Relaxed structures from a DFT study of Al substituting for Co at the coincidence interface of B20 CoSi(001) with Ti-terminated TiN(111)

They can include metastable forms and reference structures, such as a clean host or a free molecule. Learned potentials proposed many of the starting structures, and made any amorphous part.

A periodic cell (AlCo71N45Si72Ti60), relaxed in r2SCAN with the first 54 atoms held:
249
Lattice="8.7644 0 0 -4.3822 13.1466 0 -0.7296 0.1152 23.0593" pbc="T T T"
N 1.45 0.997 18.618
N 7.294 0.954 18.637
N 2.917 3.534 18.581
N 0.014 3.611 18.566
N 5.823 3.569 18.634
N -1.472 6.168 18.585
N 1.44 6.208 18.599
N 4.365 6.162 18.616
N 4.38 0.949 18.683
N -2.945 8.817 18.679
N -0.006 8.824 18.674
N 2.901 8.774 18.662
N -1.475 11.44 18.699
N -4.361 11.509 18.673
N 1.457 11.472 18.734
Ti 2.895 5.268 19.647
Ti -1.435 2.768 19.661
Ti -1.472 7.897 19.737
Ti 2.973 10.552 19.706
Ti 0.004 0.122 19.779
Ti 2.877 0.099 19.753
Ti 4.371 2.693 19.843
Ti 1.453 2.789 19.82
Ti 5.835 5.296 19.815
Ti -0.015 5.352 19.8
Ti 4.337 7.865 19.83
Ti -2.953 10.542 19.849
Ti 1.444 7.903 19.906
Ti -0.01 10.596 19.942
Ti 1.472 13.241 19.915
Co -0.924 4.048 21.729
Co 3.558 4.154 21.725
Si 2.731 1.835 21.796
Si -1.687 6.347 21.818
Si 2.69 6.474 21.803
Si 6.923 1.785 21.872
Co -0.784 8.612 21.863
Co 3.519 8.699 21.856
Co -0.718 12.825 21.891
Co 3.406 12.785 21.879
Si -1.666 10.73 22
Si 2.469 10.727 22.034
Si 1.313 4.169 22.196
Si -3.056 12.839 22.184
Si 5.69 4.057 22.405
Si -3.041 8.518 22.393
Co 0.435 1.923 22.494
Co 0.453 6.366 22.608
Co 4.849 6.366 22.59
Si 1.326 8.508 22.609
Co 4.795 1.92 22.721
Co -3.926 10.729 22.677
Si 1.307 12.811 22.71
Co 0.402 10.696 22.89
Co -1.04 5.253 0.845
Co 3.325 5.26 0.803
Co 3.301 0.836 0.851
Co 7.752 0.878 0.943
Si -0.14 3.102 0.875
Si 4.18 3.124 0.884
Si -0.167 7.494 0.946
Si 4.24 7.514 0.931
Co -1.069 9.612 0.972
Co 3.343 9.648 1.014
Si -0.204 11.883 1.048
Si 4.244 11.866 1.019
Si 1.198 0.912 1.69
Si 1.202 5.284 1.669
Si 5.576 5.293 1.665
Si 5.561 0.922 1.774
Co 2.067 3.046 1.754
Co 6.469 3.057 1.775
Co -2.312 7.437 1.803
Co 2.082 7.433 1.809
Si -3.188 9.68 1.768
Si 1.193 9.664 1.86
Co -2.32 11.823 1.866
Co 2.079 11.827 1.9
Co -0.13 3.978 3.034
Co 4.246 3.982 3.024
Si 3.36 1.742 3.109
Si 7.765 1.75 3.132
Si -1.002 6.107 3.096
Si 3.386 6.112 3.09
Co -0.142 8.341 3.112
Co 4.254 8.355 3.104
Co -0.145 12.757 3.135
Co 4.257 12.76 3.128
Si -1.015 10.498 3.187
Si 3.39 10.509 3.204
Si 2.002 3.928 3.89
Si 6.389 3.932 3.9
Co 1.138 1.786 3.99
Co 5.509 1.789 3.985
Co 1.132 6.165 3.965
Co 5.515 6.164 3.962
Si -2.371 8.305 3.957
Si 2.015 8.303 3.964
Co -3.243 10.547 4.046
Si -2.39 12.695 3.982
Si 2.001 12.698 3.992
Co 1.128 10.549 4.052
Co -1.059 5.246 5.24
Co 3.314 5.246 5.225
Co 3.307 0.87 5.282
Co 7.701 0.873 5.283
Si -0.198 3.103 5.292
Si 4.18 3.106 5.27
Si -0.188 7.483 5.329
Si 4.204 7.493 5.318
Co -1.067 9.63 5.321
Co 3.321 9.633 5.324
Si -0.208 11.864 5.362
Si 4.195 11.872 5.367
Si 5.546 0.913 6.125
Co 2.037 3.043 6.143
Co 6.434 3.041 6.147
Si 1.167 5.293 6.091
Si 5.57 5.287 6.08
Si 1.157 0.914 6.156
Co -2.33 7.443 6.183
Co 2.042 7.455 6.173
Si -3.204 9.682 6.188
Si 1.182 9.684 6.185
Co -2.348 11.817 6.246
Co 2.053 11.807 6.218
Co -0.15 3.967 7.417
Co 4.248 3.971 7.379
Si 3.366 6.128 7.424
Si 3.346 1.737 7.494
Si -1.022 6.106 7.513
Co -0.124 8.366 7.482
Co 4.241 8.368 7.486
Co -0.153 12.733 7.482
Co 4.223 12.761 7.498
Si 7.744 1.751 7.59
Si -1.028 10.485 7.586
Si 3.37 10.52 7.63
Si 1.962 3.907 8.234
Co 5.535 1.774 8.343
Si 6.406 3.93 8.267
Co 5.505 6.148 8.28
Co 1.101 6.173 8.304
Si -2.37 8.275 8.348
Si 2.02 8.292 8.338
Si 2.03 12.781 8.257
Si -2.453 12.687 8.379
Co 1.059 1.813 8.453
Co -3.27 10.541 8.487
Co 1.13 10.601 8.515
Co 3.286 5.218 9.46
Co 3.27 0.858 9.597
Si 4.19 3.128 9.629
Co -1.046 5.177 9.672
Si 4.197 7.405 9.748
Co -1.048 9.524 9.73
Co 3.303 9.589 9.785
Si -0.347 11.848 9.759
Si -0.192 7.34 9.9
Co 7.579 0.697 9.975
Si -0.174 3.068 10.179
Si 4.34 11.705 10.218
Si 5.347 5.196 10.338
Si 1.218 5.167 10.353
Si 5.313 1.099 10.537
Co 2.168 3.084 10.456
Co 6.302 3.14 10.473
Co -2.371 7.222 10.497
Co 2.078 7.281 10.486
Si 1.112 9.363 10.53
Al 1.984 11.742 10.548
Si 1.226 0.946 10.573
Si -3.179 9.425 10.562
Co -2.3 11.779 10.656
Ti 2.911 5.33 12.413
Ti 2.938 0.098 12.502
Ti 4.386 2.725 12.472
Ti -0.026 5.389 12.52
Ti 4.378 8.019 12.465
Ti -1.488 8.068 12.522
Ti 0.012 10.641 12.516
Ti 1.416 2.684 12.607
Ti 7.316 2.662 12.588
Ti 2.942 10.556 12.621
Ti -4.369 13.145 12.573
Ti 5.902 5.381 12.657
Ti 1.474 8.014 12.66
Ti -2.925 10.656 12.716
Ti 1.509 13.207 12.699
N 4.387 4.47 13.642
N -0.009 1.788 13.748
N 2.929 1.836 13.675
N 5.84 1.843 13.732
N -1.439 4.422 13.69
N 1.452 4.487 13.666
N -0.016 7.116 13.687
N 2.932 7.095 13.696
N 5.837 7.155 13.704
N -1.455 9.764 13.745
N 0.002 12.367 13.716
N 4.386 9.716 13.778
N 1.455 9.762 13.782
N 2.943 12.307 13.794
N -2.903 12.392 13.781
Ti 1.469 0.958 14.938
Ti 4.375 0.966 14.941
Ti -0.014 3.602 14.928
Ti 2.935 3.601 14.861
Ti 5.836 3.567 14.896
Ti -1.461 6.217 14.906
Ti 1.465 6.203 14.879
Ti 4.364 6.206 14.878
Ti -2.928 8.838 14.947
Ti -0.013 8.856 14.946
Ti 7.311 0.941 14.961
Ti 2.93 8.838 14.956
Ti -1.43 11.494 14.959
Ti 1.451 11.464 14.969
Ti 4.371 11.485 15.006
N -0.004 5.349 16.149
N 2.92 5.337 16.132
N 5.833 5.341 16.149
N 1.47 2.715 16.156
N 4.376 2.708 16.153
N 7.294 2.705 16.162
N -1.467 7.966 16.183
N 1.449 7.97 16.189
N 4.379 7.958 16.18
N -2.914 10.592 16.223
N -0.004 10.59 16.227
N 2.913 10.581 16.22
N -4.38 13.224 16.205
N -1.45 13.219 16.201
N 1.446 13.217 16.213
Ti 0.01 1.828 17.407
Ti 2.918 1.831 17.418
Ti 5.827 1.818 17.423
Ti 1.445 4.446 17.357
Ti 4.393 4.444 17.401
Ti -1.479 4.471 17.405
Ti -0.001 7.083 17.419
Ti 2.907 7.091 17.42
Ti 5.821 7.078 17.427
Ti -2.928 12.329 17.436
Ti -1.463 9.725 17.484
Ti 1.438 9.719 17.488
Ti 4.378 9.71 17.471
Ti 0.008 12.332 17.506
Ti 2.908 12.358 17.476

A periodic cell (AlCo71N45Si72Ti60), relaxed in r2SCAN with the first 54 atoms held:
249
Lattice="8.7644 0 0 -4.3822 13.1466 0 -0.7296 0.1152 23.0593" pbc="T T T"
N 1.45 0.997 18.618
N 7.294 0.954 18.637
N 2.917 3.534 18.581
N 0.014 3.611 18.566
N 5.823 3.569 18.634
N -1.472 6.168 18.585
N 1.44 6.208 18.599
N 4.365 6.162 18.616
N 4.38 0.949 18.683
N -2.945 8.817 18.679
N -0.006 8.824 18.674
N 2.901 8.774 18.662
N -1.475 11.44 18.699
N -4.361 11.509 18.673
N 1.457 11.472 18.734
Ti 2.895 5.268 19.647
Ti -1.435 2.768 19.661
Ti -1.472 7.897 19.737
Ti 2.973 10.552 19.706
Ti 0.004 0.122 19.779
Ti 2.877 0.099 19.753
Ti 4.371 2.693 19.843
Ti 1.453 2.789 19.82
Ti 5.835 5.296 19.815
Ti -0.015 5.352 19.8
Ti 4.337 7.865 19.83
Ti -2.953 10.542 19.849
Ti 1.444 7.903 19.906
Ti -0.01 10.596 19.942
Ti 1.472 13.241 19.915
Co -0.924 4.048 21.729
Co 3.558 4.154 21.725
Si 2.731 1.835 21.796
Si -1.687 6.347 21.818
Si 2.69 6.474 21.803
Si 6.923 1.785 21.872
Co -0.784 8.612 21.863
Co 3.519 8.699 21.856
Co -0.718 12.825 21.891
Co 3.406 12.785 21.879
Si -1.666 10.73 22
Si 2.469 10.727 22.034
Si 1.313 4.169 22.196
Si -3.056 12.839 22.184
Si 5.69 4.057 22.405
Si -3.041 8.518 22.393
Co 0.435 1.923 22.494
Co 0.453 6.366 22.608
Co 4.849 6.366 22.59
Si 1.326 8.508 22.609
Co 4.795 1.92 22.721
Co -3.926 10.729 22.677
Si 1.307 12.811 22.71
Co 0.402 10.696 22.89
Co -1.021 5.251 0.843
Co 3.343 5.258 0.802
Co 3.319 0.838 0.853
Co 7.772 0.877 0.941
Si -0.119 3.103 0.877
Si 4.199 3.126 0.889
Si -0.149 7.496 0.945
Si 4.258 7.516 0.93
Co -1.051 9.612 0.972
Co 3.362 9.649 1.011
Si 4.264 11.87 1.019
Si -0.185 11.888 1.05
Si 1.222 0.915 1.692
Si 1.226 5.284 1.667
Si 5.6 5.292 1.664
Si 5.587 0.926 1.776
Co 2.092 3.045 1.762
Co 6.494 3.055 1.779
Co -2.288 7.435 1.804
Co 2.107 7.431 1.807
Si -3.165 9.683 1.766
Si 1.218 9.667 1.857
Co -2.296 11.825 1.869
Co 2.105 11.83 1.901
Co -0.089 3.976 3.037
Co 4.285 3.981 3.031
Si 3.399 1.744 3.115
Si 7.804 1.751 3.135
Si -0.964 6.105 3.093
Si 3.422 6.11 3.088
Co -0.105 8.34 3.108
Co 4.291 8.353 3.102
Co -0.105 12.759 3.138
Co 4.297 12.761 3.131
Si -0.977 10.503 3.184
Si 3.429 10.514 3.2
Si 2.045 3.927 3.899
Si 6.435 3.928 3.905
Co 1.18 1.785 3.995
Co 5.553 1.787 3.993
Co 1.177 6.161 3.961
Co 5.559 6.158 3.957
Si -2.329 8.308 3.951
Si 2.057 8.305 3.955
Co -3.203 10.554 4.042
Co 1.17 10.558 4.045
Si -2.344 12.699 3.987
Si 2.045 12.703 4.001
Co -0.996 5.244 5.238
Co 3.367 5.245 5.231
Co 3.363 0.871 5.287
Co 7.762 0.873 5.288
Si -0.137 3.105 5.301
Si 4.238 3.104 5.281
Si -0.14 7.483 5.313
Si 4.26 7.487 5.303
Co -1.013 9.638 5.311
Co 3.368 9.632 5.312
Si -0.147 11.876 5.376
Si 4.248 11.877 5.377
Si 5.617 0.908 6.146
Si 1.227 5.296 6.099
Si 5.635 5.281 6.073
Si 1.221 0.91 6.163
Co 2.099 3.045 6.151
Co 6.503 3.039 6.155
Co -2.264 7.438 6.167
Co 2.096 7.433 6.159
Si -3.133 9.692 6.175
Si 1.221 9.706 6.161
Co 2.109 11.827 6.238
Co -2.281 11.817 6.253
Co -0.059 3.987 7.429
Co 4.312 3.974 7.386
Si 3.428 6.132 7.441
Co -0.077 8.361 7.449
Co 4.337 8.37 7.438
Si 3.414 1.726 7.51
Si -0.923 6.121 7.524
Co -0.061 12.742 7.505
Co -4.461 12.75 7.516
Si 7.819 1.736 7.583
Si -0.95 10.511 7.615
Si 3.452 10.531 7.597
Si 2.054 3.908 8.243
Si 2.069 8.38 8.205
Co 5.605 1.778 8.339
Si 6.49 3.928 8.266
Co 5.617 6.121 8.251
Si -2.249 8.293 8.328
Co 1.156 1.799 8.421
Co 1.167 6.27 8.441
Co 1.205 10.559 8.426
Si -2.354 12.667 8.397
Si 2.093 12.703 8.4
Co -3.213 10.537 8.491
Co 3.332 5.25 9.498
Co 3.369 0.835 9.623
Si 4.262 3.104 9.63
Si 4.482 7.473 9.606
Co -0.96 5.168 9.684
Co 3.379 9.47 9.709
Co 7.771 0.834 9.839
Co -0.953 9.555 9.759
Si -0.121 11.863 9.94
Si -0.132 3.013 10.137
Si -0.121 7.404 10.119
Si 4.264 11.728 10.167
Si 5.421 5.199 10.322
Co 2.248 3.025 10.445
Si 1.23 5.004 10.4
Si 1.297 0.906 10.55
Si 5.495 0.992 10.477
Co 6.346 3.137 10.471
Co -2.284 7.216 10.509
Al 2.33 7.234 10.475
Si -3.099 9.463 10.567
Si 1.254 9.683 10.553
Co -2.253 11.758 10.626
Co 2.032 11.898 10.631
Ti 4.384 2.68 12.432
Ti 2.878 5.35 12.438
Ti 4.353 8.024 12.446
Ti 2.901 0.085 12.523
Ti -0.048 5.416 12.538
Ti -4.404 13.137 12.527
Ti 1.402 2.687 12.592
Ti 7.304 2.661 12.58
Ti -1.513 8.057 12.553
Ti -0.03 10.64 12.55
Ti 2.904 10.573 12.572
Ti 5.882 5.373 12.662
Ti 1.382 8.041 12.661
Ti -2.958 10.661 12.722
Ti 1.479 13.165 12.702
N 4.37 4.452 13.622
N -0.021 1.784 13.735
N 2.911 1.839 13.668
N 5.827 1.826 13.722
N -1.452 4.42 13.686
N 1.433 4.488 13.672
N -0.051 7.115 13.731
N 2.895 7.113 13.71
N 5.808 7.154 13.708
N -0.024 12.361 13.73
N 4.347 9.711 13.761
N -1.492 9.764 13.754
N 1.435 9.765 13.785
N 2.923 12.312 13.792
N -2.932 12.397 13.773
Ti 1.45 0.957 14.929
Ti 4.357 0.965 14.942
Ti -0.027 3.598 14.925
Ti 2.928 3.596 14.855
Ti 5.822 3.56 14.892
Ti -1.483 6.215 14.917
Ti 1.447 6.204 14.885
Ti 4.339 6.215 14.872
Ti 2.904 8.837 14.944
Ti 7.304 0.944 14.955
Ti -2.949 8.841 14.95
Ti -0.039 8.857 14.958
Ti -1.453 11.486 14.966
Ti 1.43 11.459 14.972
Ti 4.353 11.485 14.996
N 4.366 2.705 16.15
N 2.91 5.337 16.132
N 5.816 5.34 16.146
N 1.461 2.715 16.153
N 7.285 2.705 16.159
N -0.015 5.349 16.153
N -1.486 7.965 16.194
N 1.436 7.97 16.191
N 4.361 7.96 16.18
N -2.932 10.592 16.225
N -0.018 10.59 16.232
N 2.903 10.579 16.218
N -4.391 13.224 16.203
N -1.461 13.22 16.201
N 1.439 13.216 16.214
Ti 0.005 1.826 17.404
Ti 2.913 1.833 17.416
Ti 5.822 1.817 17.421
Ti 1.44 4.444 17.358
Ti 4.389 4.442 17.398
Ti -1.484 4.47 17.404
Ti -0.007 7.086 17.425
Ti 2.903 7.091 17.42
Ti 5.814 7.079 17.43
Ti -2.934 12.33 17.433
Ti -1.471 9.726 17.488
Ti 1.435 9.721 17.489
Ti 4.371 9.71 17.472
Ti 0.003 12.331 17.507
Ti 2.904 12.357 17.473

A periodic cell (AlCo71N45Si72Ti60), relaxed in r2SCAN with the first 54 atoms held:
249
Lattice="8.7644 0 0 -4.3822 13.1466 0 -0.7296 0.1152 23.0593" pbc="T T T"
N 1.45 0.997 18.618
N 7.294 0.954 18.637
N 2.917 3.534 18.581
N 0.014 3.611 18.566
N 5.823 3.569 18.634
N -1.472 6.168 18.585
N 1.44 6.208 18.599
N 4.365 6.162 18.616
N 4.38 0.949 18.683
N -2.945 8.817 18.679
N -0.006 8.824 18.674
N 2.901 8.774 18.662
N -1.475 11.44 18.699
N -4.361 11.509 18.673
N 1.457 11.472 18.734
Ti 2.895 5.268 19.647
Ti -1.435 2.768 19.661
Ti -1.472 7.897 19.737
Ti 2.973 10.552 19.706
Ti 0.004 0.122 19.779
Ti 2.877 0.099 19.753
Ti 4.371 2.693 19.843
Ti 1.453 2.789 19.82
Ti 5.835 5.296 19.815
Ti -0.015 5.352 19.8
Ti 4.337 7.865 19.83
Ti -2.953 10.542 19.849
Ti 1.444 7.903 19.906
Ti -0.01 10.596 19.942
Ti 1.472 13.241 19.915
Co -0.924 4.048 21.729
Co 3.558 4.154 21.725
Si 2.731 1.835 21.796
Si -1.687 6.347 21.818
Si 2.69 6.474 21.803
Si 6.923 1.785 21.872
Co -0.784 8.612 21.863
Co 3.519 8.699 21.856
Co -0.718 12.825 21.891
Co 3.406 12.785 21.879
Si -1.666 10.73 22
Si 2.469 10.727 22.034
Si 1.313 4.169 22.196
Si -3.056 12.839 22.184
Si 5.69 4.057 22.405
Si -3.041 8.518 22.393
Co 0.435 1.923 22.494
Co 0.453 6.366 22.608
Co 4.849 6.366 22.59
Si 1.326 8.508 22.609
Co 4.795 1.92 22.721
Co -3.926 10.729 22.677
Si 1.307 12.811 22.71
Co 0.402 10.696 22.89
Co -1.024 5.253 0.843
Co 3.34 5.261 0.802
Co 3.319 0.839 0.852
Co 7.77 0.878 0.94
Si -0.122 3.105 0.876
Si 4.197 3.128 0.887
Si -0.15 7.497 0.946
Si 4.256 7.517 0.93
Co -1.053 9.613 0.972
Co 3.36 9.649 1.011
Si -0.186 11.888 1.049
Si 4.262 11.87 1.018
Si 1.22 0.918 1.688
Si 1.223 5.288 1.668
Si 5.597 5.296 1.664
Si 5.585 0.927 1.774
Co 2.089 3.049 1.758
Co 6.49 3.059 1.777
Co -2.291 7.438 1.804
Co 2.103 7.434 1.808
Si -3.167 9.684 1.766
Si 1.216 9.668 1.859
Co -2.297 11.826 1.866
Co 2.102 11.83 1.901
Co -0.096 3.982 3.034
Co 4.279 3.984 3.028
Si 3.396 1.747 3.111
Si 7.799 1.755 3.13
Si -0.97 6.111 3.094
Si 3.418 6.115 3.088
Co -0.108 8.344 3.111
Co 4.288 8.356 3.102
Co -0.107 12.762 3.136
Co 4.293 12.764 3.127
Si -0.979 10.504 3.185
Si 3.425 10.514 3.199
Si 2.039 3.934 3.894
Si 6.426 3.935 3.902
Co 1.176 1.792 3.985
Co 5.548 1.792 3.991
Co 1.169 6.169 3.963
Co 5.55 6.167 3.96
Si -2.334 8.311 3.954
Si 2.054 8.307 3.963
Co -3.204 10.554 4.038
Co 1.17 10.555 4.049
Si -2.346 12.703 3.976
Si 2.042 12.704 3.999
Co -1.015 5.253 5.237
Co 3.362 5.25 5.226
Co 3.359 0.873 5.284
Co 7.756 0.881 5.283
Si -0.149 3.115 5.291
Si 4.23 3.11 5.278
Si -0.142 7.491 5.325
Si 4.251 7.498 5.317
Co -1.017 9.637 5.317
Co 3.377 9.638 5.315
Si -0.141 11.874 5.366
Si 4.238 11.877 5.363
Si 1.205 0.929 6.138
Si 5.618 0.917 6.143
Co 2.09 3.051 6.147
Si 1.218 5.303 6.091
Si 5.619 5.293 6.08
Co 6.49 3.047 6.152
Co -2.281 7.451 6.179
Co 2.094 7.458 6.171
Si -3.143 9.69 6.18
Si 1.236 9.689 6.176
Co -2.281 11.812 6.224
Co 2.11 11.828 6.235
Co -0.089 3.983 7.414
Co 4.306 3.975 7.387
Si 3.422 6.137 7.425
Si 3.414 1.75 7.512
Si -0.96 6.124 7.511
Co -0.081 8.364 7.47
Co 4.329 8.382 7.478
Co -4.474 12.752 7.492
Co -0.061 12.755 7.491
Si 7.814 1.752 7.585
Si -0.953 10.514 7.6
Si 3.451 10.516 7.606
Si 2.022 3.928 8.239
Si 6.47 3.941 8.263
Co 1.156 6.195 8.313
Co 5.567 6.161 8.274
Si 2.066 8.303 8.335
Si -2.353 12.761 8.255
Co 1.155 1.826 8.422
Co 5.593 1.783 8.352
Si -2.294 8.291 8.353
Co 1.235 10.529 8.399
Si 2.116 12.718 8.389
Co -3.208 10.639 8.577
Co 3.347 5.232 9.466
Si 4.252 3.115 9.648
Co 3.312 0.773 9.652
Co -0.981 5.2 9.661
Si 4.259 7.401 9.732
Co 3.401 9.539 9.744
Co -0.972 9.585 9.717
Co 7.773 0.867 9.848
Si 0.057 11.898 9.781
Si -0.095 7.405 9.959
Si 4.162 11.747 10.145
Si -0.122 3.114 10.184
Si 5.415 5.198 10.318
Si 1.274 5.206 10.356
Si 5.492 1.019 10.5
Co 2.233 3.114 10.461
Co 6.35 3.153 10.469
Co -2.297 7.215 10.496
Co 2.152 7.319 10.493
Si 1.253 9.585 10.528
Si 1.266 1.058 10.591
Si -3.158 9.342 10.597
Al -2.134 11.642 10.571
Co 2.032 11.906 10.65
Ti 4.387 2.692 12.442
Ti 2.905 5.327 12.424
Ti -0.042 5.382 12.503
Ti 4.334 8 12.473
Ti -1.511 8.053 12.539
Ti -0.037 10.644 12.512
Ti -4.416 13.149 12.523
Ti 2.895 0.123 12.563
Ti 7.307 2.65 12.58
Ti 1.409 2.703 12.632
Ti 1.433 8.032 12.619
Ti 2.881 10.573 12.572
Ti 5.891 5.371 12.658
Ti 1.475 13.165 12.71
Ti -2.98 10.631 12.771
N 4.378 4.455 13.633
N -0.02 1.79 13.747
N 2.914 1.844 13.69
N 5.828 1.827 13.73
N -1.449 4.415 13.686
N 1.442 4.495 13.67
N -0.033 7.108 13.686
N 2.901 7.097 13.687
N 5.817 7.147 13.707
N -1.483 9.761 13.749
N -0.029 12.355 13.73
N 4.331 9.7 13.762
N 1.43 9.76 13.781
N 2.92 12.307 13.797
N -2.937 12.4 13.769
Ti 1.445 0.949 14.938
Ti 4.355 0.968 14.945
Ti -0.028 3.602 14.929
Ti 2.933 3.595 14.865
Ti 5.825 3.562 14.89
Ti -1.474 6.21 14.907
Ti 1.451 6.208 14.87
Ti 4.351 6.203 14.876
Ti -0.04 8.852 14.938
Ti 7.308 0.942 14.961
Ti -2.948 8.833 14.957
Ti 2.915 8.837 14.951
Ti -1.452 11.486 14.977
Ti 1.423 11.453 14.966
Ti 4.358 11.478 14.994
N -0.012 5.348 16.149
N 2.911 5.338 16.129
N 5.823 5.338 16.146
N 1.461 2.714 16.16
N 4.371 2.707 16.154
N 7.286 2.706 16.161
N -1.479 7.961 16.186
N 1.436 7.968 16.187
N 4.361 7.955 16.18
N -2.932 10.586 16.225
N -0.018 10.586 16.23
N 2.9 10.578 16.218
N -4.391 13.222 16.206
N -1.461 13.216 16.204
N 1.438 13.213 16.216
Ti 0.006 1.829 17.409
Ti 2.914 1.831 17.417
Ti 5.824 1.816 17.424
Ti 1.441 4.449 17.36
Ti 4.391 4.443 17.402
Ti -1.484 4.47 17.404
Ti -0.006 7.081 17.418
Ti 2.903 7.09 17.419
Ti 5.815 7.079 17.425
Ti -2.936 12.33 17.434
Ti -1.468 9.725 17.486
Ti 1.431 9.718 17.484
Ti 4.371 9.71 17.473
Ti 0.004 12.331 17.508
Ti 2.904 12.355 17.475
